Calculated properties

Q: What does HSE give for CrB3 in R-3m, rhombohedral (lattice fixed to that of VB3)?
A: The density of states within about 0.2 eV of the Fermi energy is 0.237 states/eV per atom.